r2SCAN run on KBaAlMoO₆ (F4̄3m, No. 216) finished: mass per unit volume = 5.53 g/cc, signed distance to the hull of all other phases (positive above) = 130 meV per atom, E_coh per atom = 5.58 eV atom⁻¹
r2SCAN run on SrLaAlTiO₆ (F4̄3m, No. 216) finished: mass per unit volume = 5.82 g/cc, signed distance to the hull of all other phases (positive above) = 12 meV per atom, E_coh per atom = 6.62 eV atom⁻¹
LDA run on Pt5Si4 (P21/m) finished: mass per unit volume = 13.52 g/cc, signed distance to the hull of all other phases (positive above) = 21 meV per atom, Fermi-level density of states = 0.26 per eV per atom
r²SCAN+rVV10 run on Cs₂ZrSnTe₄ (P2/c, No. 13) finished: mass per unit volume = 5.42 g/cc, signed distance to the hull of all other phases (positive above) = 9 meV per atom, E_coh per atom = 3.64 eV atom⁻¹